[HSE06] ferroelectric orthorhombic hafnium oxide, Ti(Hf)-Hᵢ complex, charge -3, spin 1, about C1 symmetry, nucleus: O with 3 Hf at 2.11 to 2.18 Å and 1 Ti at 2.18 Å, 2.18 Å from the atom with the most spin (remark: the electron may be partly the host's own): principal component of A(¹⁷O) with the smallest absolute value = 1.48 MHz, intermediate-magnitude principal value of the ¹⁷O hyperfine tensor = 2.20 MHz, ¹⁷O principal hyperfine coupling constant (largest in magnitude) = 3.39 MHz, core spin-polarisation contribution to A_iso(¹⁷O) = 0.26 MHz
[HSE06 on r²SCAN geometries] amorphous InGaZnO4 of low density (5.24 g/cm³), O atom (bonded to 2 In, 1 Ga and 1 Zn; 2.73 Å from the defect) at an O vacancy with one H 3.1 Å away (charge -1; as H on metal; the missing O was bonded to 1 In, 2 Ga and 1 Zn; the metals nearest to the vacant site are Zn at 1.6 Å, In at 2.0 Å, Ga at 2.3 Å, In at 3.2 Å and Ga at 3.4 Å) (remark: such values missed their lab check; a learned potential made the glass; it may ionize in a larger cell; metals trap two of the electrons, and in HSE06 such forms are almost never as stable as charge +1): ¹⁷O quadrupole coupling constant (C_Q) = 2.89 MHz
[r²SCAN+rVV10] a 6-atom Re cluster on bare GaN(10-10), unreacted with the surface (remark: this method missed its lab check; a larger cell may hold a lower, longer shape; rests on an intact structure that is metastable against reacting with the surface; the flat form isn't level): heaped or upright form energy, taken relative to the flat-lying form = 0.78 eV
[r²SCAN+rVV10] bare (101) surface of anatase TiO₂, reaction Ti(NMe2)3* → Ti(NMe2)2* + NMe2* (further dissociation; following Ti(NMe2)4 → Ti(NMe2)3* + NMe2*; the grafted Ti is bonded to three O of the surface), 1.16 nm² cell: Δμ_z (outward), adsorbed-product state minus pre-step surface = 0.00 e Å
[binary-encounter-Bethe (BEB) theory on G0W0 levels//ωB97X-D3(BJ)] gaseous RuH(hfac)(CO)2, name: dicarbonyl(hexafluoroacetylacetonato)hydridoruthenium (remark: not checked against measurements): electron-impact ionisation rate coefficient for Maxwellian electrons at kT = 2 eV = 4.2e-16 m³/s, electron-impact ionisation rate coefficient for Maxwellian electrons at kT = 3 eV = 3.6e-15 m³/s, electron-impact ionisation rate coefficient for Maxwellian electrons at kT = 5 eV = 2.6e-14 m³/s, electron-impact ionisation rate coefficient for Maxwellian electrons at kT = 10 eV = 1.6e-13 m³/s
[DLPNO-CCSD(T)/CBS//B3LYP-D4 plus ωB97M-V/SMD solvation] the aqueous reaction H3PO4 + Si(OH)3(OGeF3) → P(O)(OH)2(OGeF3) + Si(OH)4, undissociated molecules at 1 mol/L in pure water, no explicit solvent (remark: checked against only a few measurements): ΔG at 25 °C = 17.2 kJ mol⁻¹
[RPBE//rev-vdW-DF2] reaction MoH2Cp2* + O* → MoH2(Cp)* + cyclo[CH(O)CHCHCHCH]* on Mo(110) precovered with 6.8 O per nm², 1.75 nm² cell (remark: an adsorbate's ring lies on the surface, and has nearly left its metal; the barrier may be far too high, as the path may not begin at the reactant's lowest pose; the barrier may be too low, as DFT didn't follow the whole path; DFT didn't follow the whole path): reaction barrier referenced to the separately adsorbed reactants = 1.77 eV
[ωB97X-D3(BJ)] metathesis reaction RuHF₄ + BH₃ → RuH₂F₃ + BH₂F in the gas phase (remark: a species has a lower, rearranged form; a species is a high-lying doublet, not what would really form): d(Ru–H) of the new bond in the first product = 1.53 Å, Mayer bond order (MBO) of the newly formed Ru–H bond in the first product = 0.94, Hirshfeld atomic charge of ruthenium in product 1 = 0.71 e
[r²SCAN ΔSCF] a-InGaO (In:Ga = 1:5), Ga atom (with a share of the trapped electrons; neighbours O at 1.90, 2.07 and 2.23 Å; nearest metal Ga at 2.99 Å; 1.5 Å from the defect) at an O vacancy (charge 0; the missing O was bonded to 3 Ga; nearest metals Ga at 1.5 Å, Ga at 2.0 Å, Ga at 2.1 Å, In at 3.5 Å and Ga at 3.7 Å) (remark: not checked against measurements; a learned potential made the glass): ΔBE(Ga 2p) relative to the Ga mean in the defect-free film = -0.68 eV
[TASK] substitutional Mo on the Al site near the interface of amorphous Al₂O₃ on monolayer MoS₂, 2.9 Å into the amorphous Al2O3 from interface 1, at a site bonded to 4 O (remark: one site in one model; the glass itself may hold the carrier; the same calculation in HSE06 missed its lab check): E_t − E_V (+3/+2, ML MoS₂) = 0.10 eV
[r2SCAN] alpha-Al2O3 in R-3c, Si on Al's site next to Y on Al's site, charge +1, atom: Si with 6 O at 1.79 to 1.86 Å, part of the defect: QTAIM atomic charge of Si in the ground state = 3.21 e
[PBE0-D3(BJ)//ωB97X-D3(BJ)] protolysis MoOCl₃ + HN(CH₃)₂ → MoO(N(CH₃)₂)Cl₂ + HCl (gas phase) (remark: the same calculation in ωB97M-V missed its lab check on transition metals' reaction enthalpies): H(products) − H(reactants) at 298 K = -4.7 kJ mol⁻¹
[a mean-field microkinetic model on rev-vdW-DF2 (worse than guessing on published processes)] MoSi₂ growth on Si-terminated h-MoSi₂(101̄1) by thermal ALD with sequential MoOCl₄ and SiH₄ pulses, doses: 10 Pa for 2 s then 100 Pa for 10 s, with 5 s purges (remark: this model missed its lab check; some by-products' volatility is assumed; whether it grows is reversed if a metal atom can join or leave the film with one halogen; saturation is unsure, as dense layers rebuild the surface; rests on which adsorbates are assumed to crowd each other; the film may be impure; by-products leave only because the model's crowding weakens their binding; a dose's limit may be the assumed depth at some temperatures): ALD window start temperature (temperature scan 50 to 400 °C) = 400 °C, upper temperature limit of the ALD window (scanned from 50 to 400 °C) = 400 °C
[r2SCAN] a-InZnO (In:Zn = 5:1), Zn atom (bonded to 5 O; 3.25 Å from the defect) at an O vacancy (charge +2; the missing O was bonded to 4 In; nearest metals In at 1.8 Å, In at 2.4 Å, In at 2.9 Å, In at 3.0 Å and Zn at 3.2 Å) (remark: such values missed their lab check; a learned potential made the glass): nuclear quadrupole coupling constant C_Q of ⁶⁷Zn = 18.6 MHz, electric field gradient asymmetry parameter = 0.49
[harmonic transition-state theory on r²SCAN+rVV10//rev-vdW-DF2] CH₃CH₂I* dissociation to C₂H₅* and I* on the Rh(111) surface at a Cp precoverage of 1.9 nm⁻², 1.57 nm² cell (remark: the same calculation in rev-vdW-DF2 missed its lab check on clean surfaces' barriers; the slab's lower magnetic state isn't used): log10(k_f/s⁻¹) at 200 °C = 9.6, log10(k_f/s⁻¹) at 300 °C = 10.2, log10(k_f/s⁻¹) at 400 °C = 10.6, log10(k_rev/s⁻¹) at 300 °C, per site at unit coverages = -3.2
[PBEsol] vacancy formed by removing one surface Si atom from Si-terminated C11b WSi₂(101), ideal cut, lowest-energy termination (remark: the same calculation in r2SCAN missed its lab check on pure metals' adatoms; this ideal face wouldn't be stable in equilibrium; may not be converged with the cell's size): Arrhenius activation energy for diffusion (formation + migration) in direction [010], stoichiometric material at 300 °C = 3.22 eV, ΔE_f + ΔE_m for diffusive transport perpendicular to [010], stoichiometric crystal at 300 °C = 3.61 eV
[LAK on r²SCAN geometries] amorphous oxide with a metal composition of In:Ga:Zn = 2:1:2, Zn atom (bonded to 4 O at 1.94 to 2.08 Å), defect-free, quenched sample 7 (remark: such values missed their lab check; a learned potential made the glass): nuclear quadrupole coupling constant C_Q of ⁶⁷Zn = -25.8 MHz
[PBEsol] polar orthorhombic (Pca21) ZrO2 with Al on 3.12% of the cation sites and V on 3.12% of the cation sites, stress-free, one quasi-random Zr30AlVO64 cell, uniform polarization reversal through the tetragonal structure (remark: not checked against measurements): barrier height for polarization switching = 22.2 meV per formula unit, energy difference between the reversed and initial states at fixed dopant positions = 3.0 meV per formula unit, ferroelectric polarization P_s along c, half of the total reversal 2P_s = 47.6 μC/cm2
[r²SCAN+rVV10 on rescaled rev-vdW-DF2 geometries] P/Ni(111) (ferromagnetic), 2.1 P atoms/nm², most stable site (remark: the same calculation in rev-vdW-DF2 missed its lab check on pure metals): phosphorus adsorption energy ΔE_ads referenced to PH₃(g) − 3/2 H₂(g) (negative values are exothermic) = -1.55 eV
[PBEsol (partly with r²SCAN force constants) + T-matrix and Boltzmann transport] ZnTe in F-43m, Si on Te's site, charge -2, no free-carrier scattering, 1e20 defects/cm³ (remark: the same calculation in r2SCAN missed its lab check on dopants that give free carriers; the defect's scattering is probably a little low; the change in the bonds probably reaches beyond the atoms calculated): average rate of phonon scattering by defects at 0.5 THz from bond-stiffness changes alone = 0.029 ns⁻¹, average rate of phonon scattering by defects at 1 THz from bond-stiffness changes alone = 2.4 ns⁻¹, average rate of phonon scattering by defects at 1.5 THz from bond-stiffness changes alone = 48 ns⁻¹, average rate of phonon scattering by defects at 2 THz from bond-stiffness changes alone = 32 ns⁻¹
[LAK on r²SCAN geometries] a-GaZnO (Ga:Zn = 5:1), O atom (bonded to 3 Ga; 2.99 Å from the defect) (the higher in coupling of 2 such) at interstitial H (charge -1; as H on metal; nearest metals Ga at 1.6 Å, Zn at 1.9 Å, Ga at 3.0 Å, Ga at 3.2 Å and Ga at 3.2 Å) (remark: such values missed their lab check; a learned potential made the glass; usually not the lowest form at this charge): ¹⁷O quadrupole coupling constant (C_Q) = 4.20 MHz
[PBE0-D3(BJ)/SMD//B3LYP-D4] the aqueous cleavage of the Si-N bond of Si(OSiH3)3-NHSiH3 (a cluster model of silicon oxynitride) by HF with H3PO4, 3 further explicit waters, etchant at 1 mol/L, its parts already together, associative path (remark: this method missed its lab check; ωB97M-V's Si-N barriers are far below those from measured etch rates): Δ‡G at 25 °C (greatest increase from the reactants or any preceding local minimum) = 59.0 kJ mol⁻¹, log10 of the pseudo-first-order Eyring rate constant per bond in s⁻¹ at 25 °C and 1 mol/L preassociated etchant = 2.5
[HSE06 ΔSCF on r²SCAN geometries] 4H-silicon carbide, Al(Si)-F(C) complex, 4H polytype, charge +2, on the C site with 4 Si at 1.89 Å and the Si site with 4 C at 1.89 to 1.90 Å, atom: C with 3 Si at 1.85 to 1.88 Å and 1 Al at 1.93 Å, 1.9 Å from the defect (remark: such values missed their lab check): C 1s binding energy shift with respect to the corresponding site in the pristine bulk = 0.22 eV, C 1s binding energy minus its site-averaged value in the defect-free lattice = 0.24 eV
[HSE06 + one-dimensional multiphonon theory] zinc-blende GaP in F-43m, Cu on Ga's site, net spin 2 μB at charge 0 and 1 μB at charge -1 (remark: the carrier changes its orbital on the way; from an extrapolated curve; other routes probably dominate; such values missed their lab check badly, and real capture can be far faster): direct multiphonon hole capture cross-section at 300 K, charge state -1 = 9.1e-15 cm², direct multiphonon hole capture cross-section at 150 K, charge state -1 = 4.8e-15 cm², direct multiphonon hole capture cross-section at 450 K, charge state -1 = 1.5e-14 cm², hole capture coefficient C_p at 300 K by direct multiphonon capture, initial charge state -1 = 1.3e-07 cm³/s, E_a of the hole-capture cross-section σ_p(T) around 300 K (initial charge state q = -1) = 0.03 eV